Simulation summary

Q: What does r²SCAN+rVV10 give for BaSn₂P₂ [R3̄m, #166]?
A: The net magnetic moment μ is 0.00 μ_B/atom.

Task: estimate the r2SCAN meta-GGA result for Li₇Pb₂ [P3̄m1, #164].
Answer: net magnetic moment μ 0.00 μ_B/atom

Q: What does r2SCAN meta-GGA give for Ca₃LaO₄ [R3̄m, #166]?
A: The net magnetic moment μ is 0.00 μ_B/atom.

Task: estimate the HSE06 hybrid DFT result for ThTc₂H₆ [Pnma, #62].
Answer: net magnetic moment μ 0.00 μ_B/atom

Task: estimate the r2SCAN meta-GGA result for Bi₂O(SeO₄)₂ [P1̄, #2].
Answer: net magnetic moment μ 0.00 μ_B/atom

Q: What does r²SCAN+rVV10 give for BNSe [P2₁, #4]?
A: The net magnetic moment μ is 0.00 μ_B/atom.

Q: What does r²SCAN+rVV10 give for Hg₄BeTe₅ [I4̄, #82]?
A: The net magnetic moment μ is 0.00 μ_B/atom.

Task: estimate the r²SCAN+U result for Pt₂TiO₆ [P2₁2₁2, #18].
Answer: net magnetic moment μ 0.00 μ_B/atom